DFT results

According to ωB97X-D3(BJ), the vapor-phase ligand metathesis of NbI5 with SiCl4 giving NbClI4 and SiCl3I has a new Nb–Cl bond length in the first product of 2.30 Å, a Mayer bond order of the new Nb-Cl bond in the first product of 1.17, a net atomic charge of Nb in the first product by Hirshfeld partitioning of 0.51 e, a Si-I distance (new bond, second product) of 2.39 Å, a Si–I Mayer bond order in the second product (new bond) of 1.24 and a Hirshfeld atomic charge of Si in the second reaction product of 0.29 e.